Calculated properties

Bi2Ge2Se5 (#164)
functional: r2SCAN+rVV10 shifted to the HSE06 gap
calculated offset of the absorption onset above the band gap: 0.38 eV
direct absorption edge (α = 10 μm⁻¹): 1.47 eV
absorption coefficient at 589 nm from direct transitions: 53 per μm
ideal solar conversion efficiency of a 0.5 micron thick PV cell without phonon-assisted absorption: 20.5 %

IBrCl (#1)
functional: r2SCAN+rVV10 shifted to the HSE06 gap
calculated offset of the absorption onset above the band gap: 0.01 eV
direct absorption edge (α = 10 μm⁻¹): 2.44 eV
absorption coefficient at 589 nm from direct transitions: 0.00 per μm
ideal solar conversion efficiency of a 0.5 micron thick PV cell without phonon-assisted absorption: 14.3 %

KCrAlH6 (P-6m2)
functional: r2SCAN shifted to the HSE06 gap
calculated offset of the absorption onset above the band gap: 0.00 eV
direct absorption edge (α = 10 μm⁻¹): 1.26 eV
absorption coefficient at 589 nm from direct transitions: 26 per μm
ideal solar conversion efficiency of a 0.5 micron thick PV cell without phonon-assisted absorption: 32.9 %

zirconium diselenide (#187)
functional: r2SCAN+rVV10 shifted to the HSE06 gap
calculated offset of the absorption onset above the band gap: 1.17 eV
direct absorption edge (α = 10 μm⁻¹): 1.93 eV
absorption coefficient at 589 nm from direct transitions: 16 per μm
ideal solar conversion efficiency of a 0.5 micron thick PV cell without phonon-assisted absorption: 5.8 %